Calculated properties

When an O atom (bonded to 2 In and 1 Ga at 1.82 to 2.11 Å) (the higher in coupling of 2 such) in reduced-density amorphous InGaZnO<sub>4</sub> (ρ = 4.75 g cm⁻³) (pristine structure from quench run 5) is calculated with r²SCAN with semicore states (remark: such values missed their lab check; a learned potential made the glass), the quadrupole coupling C_Q of ¹⁷O is 5.23 MHz.
We ran transition-state theory on optB88-vdW//r²SCAN+rVV10 on the reaction RuO4 → RuO3* + O* at a full inhibitor layer of 3-hexyne (bound by hexyne → C6H9* + ½ H2; 3.2 per nm²), less one molecule per cell, on bare Ru(0001) (1.57 nm² cell, gas at 10 Pa) (remark: not checked against measurements; from a constrained structure, not a true saddle; other bonds change too; with estimated vibrations) and found that its log10 of the net rate per site in s⁻¹, ignoring competing reactions (150 °C) is 4.3, its log10 of the net rate per site in s⁻¹, ignoring competing reactions (250 °C) is 4.3 and its log10 of the net rate per site in s⁻¹, ignoring competing reactions (350 °C) is 4.2.
When a surface Mo atom (bonded to O and 10 Mo, and to O of the adsorbate; 1.1 Å below the adsorbate-free surface's top heavy atom) beside intact adsorbed acetylacetone (enol) on Mo(110), with half a layer of O in threefold hollows (2×1) (coverage 0.89 per nm²) is calculated with PBEsol ΔSCF on r²SCAN+rVV10 geometries (remark: its lab check passed, but had no case like this; at best metastable, as a reacted form is lower), the core-level Mo 3d5/2 binding energy (from the Fermi level, calibrated to one measured line) is 228.20 eV and the core-level Mo 3d5/2 binding-energy shift (relative to the substrate's own line) is 0.31 eV.
We ran RPBE-D3//r²SCAN+rVV10 on SiH3(NEt2) adsorbed on bare anatase TiO2(101) (coverage 0.86 × 10¹⁴ cm⁻², molecular state) (remark: not checked against measurements) and found that its adsorption energy (negative if bound) is -0.97 eV.